Calculated properties

Calculations on BaCdBO3 [R-3m] with HSE06+D3 yield a V/N of 17.6 Å³/atom.
Calculations on AlCH [P4/nmm] with rev-vdW-DF2 yield a V/N of 10.9 Å³/atom.